First-principles data

[PBEsol] CeScSb (I4/mmm, no. 139): volume = 26 Å³ per atom
[vdW-DF-cx] HfSi2, (0001)-cut slab, ~11 Å thick, outermost Hf replaced by Nb: work function φ = 4.1 eV
[HSE06] ZrTa2 (P63/mmc, no. 194) (remark: doubtful: it includes the strain energy of another functional's geometry): enthalpy of formation = 0.1 eV/atom
[HSE06] K2Cu3Ge5O14 (P-1, no. 2), In dopant on a Ge site (In(Ge)) (site 3 of 3), 1 out of 5 (remark: doubtful: it includes the strain energy of another functional's geometry): ΔE_sub = 3.0 eV
[optPBE-vdW] HfCu8In3 (Cm, no. 8): density of electronic states g(E) within roughly 0.4 eV on either side of the Fermi level = 0.286 states/eV per atom
[PBEsol] Ti2WNi (Fm-3m, no. 225), neutral Ni-on-W antisite (Ni(W)), 32-site supercell: density of electronic states g(E) within roughly 0.4 eV on either side of the Fermi level = 0.774 states/eV per atom
[r²SCAN] (0001)-oriented Sr2PtSn6 surface (P-3m1, no. 164), 18.0 Å thin film (remark: doubtful: the cells may differ in a second way, such as a distortion that only some of them made, so their differences needn't come from the stated change): specific surface energy = 0.6 J m-2
[r²SCAN] EuZnSbF, (100)-cut slab, ~8 Å thick, outermost Sb replaced by As: EA = 2.2 eV
[HISS] SrRhGa (P4/nmm, no. 129): calculated energy gap = 0.0 eV
[PBEsol+DMFT] chalcopyrite CuAlS2 (I-42d, no. 122), Cr dopant on a Cu site (Cr(Cu)), 1 out of 10: largest screened d-shell local moment in the paramagnetic phase = 4.694 μ_B, largest instantaneous d-shell magnetic moment = 4.728 μ_B
[MACE-MPA-0 (machine-learned potential)] Cs2PtP2 (C2/c, no. 15), C dopant on a P site (C(P)), 1 out of 12: ΔE_sub = 2.7 eV
[WC] ordered Ba0.5Sr0.5Au3Ga2 (P6/mmm, no. 191) (remark: doubtful: it includes the strain energy of another functional's geometry): alloy formation enthalpy from the P6/mmm parent compounds SrAu3Ga2 and BaAu3Ga2 = -0.151 meV/atom
[PBEsol] (100)-oriented SrPtGe3 surface (I4mm, no. 107), 9.0 Å thin film: work function φ = 4.0 eV
[r2SCAN+rVV10] RhCo4Ga5 (P4/mmm, no. 123), neutral vacancy on the Ga sublattice (V(Ga)) (site 3 of 3), 40-atom host supercell, chemical potentials taken from the elemental phases (remark: doubtful: it includes the strain energy of another functional's geometry): E_form = 2.3 eV
[r²SCAN] HfRh2Zn (Fm-3m, no. 225), neutral Rh-on-Hf antisite (Rh(Hf)), 32-site supercell: density of electronic states g(E) within roughly 0.4 eV on either side of the Fermi level = 0.345 states/eV per atom
[optB88-vdW] ordered Sn0.25Ge0.75 (C2/m, no. 12), neutral vacancy on the Ge sublattice (V(Ge)) (site 3 of 6), supercell of 32 atoms, under tin-rich conditions (remark: doubtful: it includes the strain energy of another functional's geometry): E_form = 1.4 eV
[OFR2] CaB2NbO6 (R-3, no. 148): density of electronic states g(E) within roughly 0.4 eV on either side of the Fermi level = 0.691 states/eV per atom
[LDA] CaCu4In8 (C2/m, no. 12), neutral Cu-on-In antisite (Cu(In)) (10-fold site), 26-atom host supercell, chemical potentials taken from the elemental phases (remark: doubtful: it includes the strain energy of another functional's geometry): E_form = -0.1 eV
[r²SCAN] La2ScTe2S2 (I4/mmm, no. 139), neutral Te-on-S antisite (Te(S)), 35-atom host supercell, chemical potentials taken from the elemental phases: E_form = 2.6 eV
[r²SCAN] Ta3Nb13 (Amm2): lattice constant a = 6.603 Å, lattice constant b = 9.339 Å, c-axis lattice parameter = 9.348 Å
[PBEsol] (10-11)-oriented GeSb2Te4 surface (R-3m, no. 166), 3.7 Å thin film: calculated energy gap = 0.0 eV
[r2SCAN+SOC] Ti2RhSi2 (P4/mbm, no. 127), Ga dopant on a Si site (Ga(Si)), 1 out of 12 (remark: doubtful: it includes the strain energy of another functional's geometry): ΔE_sub = 0.8 eV
[HSE06] Ag4CuAl3 (P2/m), (110) surface, 12.3 Å film (remark: doubtful: it includes the strain energy of another functional's geometry): specific surface energy = 0.8 J m-2
[HSE06] (100)-oriented NiCu2Si surface (I-4m2, no. 119), 7.2 Å thin film (remark: doubtful: it includes the strain energy of another functional's geometry): specific surface energy = 1.5 J m-2